Calculated properties

| Formula | Functional | Remark | γGB [J m-2] |
|---|---|---|---|
| Σ5 (310)[001] symmetric tilt grain boundary in bcc W | PBEsol | the same calculation in r2SCAN missed its lab check | 2.286 |
| twin boundary on (31-43) in hcp Os | PBEsol | the same calculation in r2SCAN missed its lab check | 2.755 |
| (11-24)-twin boundary in WC-prototype TaN | PBEsol | not checked against measurements | 2.702 |
| asymmetric 43.2° grain boundary (5 -8 4)/(-10 -2 1) (Σ35) in fcc Cu | r2SCAN | not checked against measurements | 1.03 |